First-principles data

Within optB86b-vdW on r²SCAN geometries, zinc diffusion by exchange with a vacancy in Mo2C (space group Pbcn) (on the Mo site, paired with a V_Mo, axes a < c < b) (remark: not checked against measurements) is found to have an E_b(solute–vacancy), with E_b > 0 for attraction of 0.23 eV.

Within r²SCAN, palladium diffusion by exchange with a vacancy in MoN (space group Pnma) (on the Mo site, paired with a V_Mo, axes b < c < a) (remark: not checked against measurements; the perfect host can distort, which makes this less sure; a structure wasn't relaxed in its final electronic state) is found to have an E_b(solute–vacancy), with E_b > 0 for attraction of 0.43 eV.

La migration by the vacancy mechanism in NbN (space group P-6m2) (on Nb's site, paired with a vacancy of Nb) was studied in r²SCAN (remark: not checked against measurements), where its E_b(solute–vacancy), with E_b > 0 for attraction equals 1.62 eV.

La migration by the vacancy mechanism in PtAl2 (space group Fm-3m) (on Al's site, paired with a vacancy of Al) was studied in RPBE on r²SCAN geometries (remark: not checked against measurements; may not be converged with the cell's size; the host rearranges differently round the pair and the lone vacancy), where its E_b(solute–vacancy), with E_b > 0 for attraction equals 1.26 eV.

Indium diffusion by exchange with a vacancy in Ta2C (space group P-3m1) (on the Ta sublattice, in a pair with one Ta vacancy) was studied in r²SCAN (remark: not checked against measurements), where its E_b(solute–vacancy), with E_b > 0 for attraction equals 1.01 eV.

Within optB86b-vdW on r²SCAN geometries, tungsten diffusion by exchange with a vacancy in RhAl (space group Pm-3m) (on the Al sublattice, in a pair with one Al vacancy) (remark: not checked against measurements) is found to have an E_b(solute–vacancy), with E_b > 0 for attraction of 0.26 eV.

Within RPBE on r²SCAN geometries, Rh migration by the vacancy mechanism in ZrC (space group Fm-3m) (on C's site, paired with a vacancy of C) (remark: not checked against measurements) is found to have an E_b(solute–vacancy), with E_b > 0 for attraction of 0.30 eV.